1. Nb2W2C3N (space group Fmm2): DFT-PBE enthalpy of formation -0.38 eV/atom
2. InLiO (space group C2/m): DFT (LDA) (remark: doubtful: it includes the strain energy of another functional's geometry) enthalpy of formation -1.27 eV/atom
3. TiWCN (space group R3m): MS2 enthalpy of formation -0.67 eV/atom
4. GdAgSSe (space group I41md): SevenNet-l3i5 (machine-learned potential) enthalpy of formation -1.26 eV/atom
5. InAlGa2N3P (space group Pm): DFT (LDA) enthalpy of formation -0.54 eV/atom
6. Ta2WCN2 (space group Pm): PET-MAD-S 1.6 (machine-learned potential) enthalpy of formation -0.69 eV/atom
7. MgZnO2 (space group P3m1), P3m1 order with 17% unlike pairs: DFT (r2SCAN) enthalpy of formation -2.25 eV/atom
8. ZnPbS2 (space group P4mm): DFT (r2SCAN) enthalpy of formation -0.47 eV/atom
9. GaAlSbBi (space group Pmm2): PET-MAD-S 1.6 (machine-learned potential) enthalpy of formation -0.12 eV/atom
10. Pb2ZrSnO6 (space group P4/mmm): DFT-PBEsol enthalpy of formation -2.00 eV/atom
11. Mg2CdSnO4 (space group Pmm2): vdW-DF enthalpy of formation -1.78 eV/atom
12. Ba2CeWS6 (space group P4/mmm): DFT-PBEsol enthalpy of formation -1.39 eV/atom
13. SnC3O8 (space group C2): BLYP (remark: doubtful: it includes the strain energy of another functional's geometry) enthalpy of formation -0.94 eV/atom
14. Hf3TiB4 (space group Cmmm): DFT-PBEsol enthalpy of formation -0.38 eV/atom
15. NaLi2CuZrSe4 (space group P-42m): DFT-PBE enthalpy of formation -1.07 eV/atom
16. Na2AuP (space group Cmcm): PET-OMAD-S (machine-learned potential) enthalpy of formation -0.45 eV/atom